Calculated properties

crystal & symmetry & case & functional & remark & electron effective mass m* [m₀] \\
\hline
Cd$_{2}$ZnC$_{10}$N$_{4}$O$_{8}$H$_{14}$Cl$_{4}$ & P$\bar{1}$, No. 2 & - & PBEsol & doubtful & 6.13 \\
C$_{6}$H$_{3}$Cl$_{3}$ & C2/c, No. 15 & P = 3 GPa & HSE06+D3 & - & 2.50 \\
TaIrCuIn & F-43m & - & SCAN & - & 1.18 \\
ordered Mg$_{0.125}$Hg$_{0.5}$Zn$_{0.375}$Te & P3m1, No. 156 & - & r2SCAN & - & 0.04 \\
Y$_{2}$SeO$_{6}$ & I$\bar{4}$2m, No. 121 & - & PBEsol & - & 0.73 \\
C$_{2}$N$_{2}$Te & Cmce, No. 64 & - & HLE16 & - & 0.94 \\
GaSiSbN4 & R3 & - & rVV10 & - & 0.32 \\
ordered In$_{0.2}$Al$_{0.8}$As$_{0.8}$Sb$_{0.2}$ & I$\bar{4}$m2, No. 119 & - & r2SCAN & - & 0.14 \\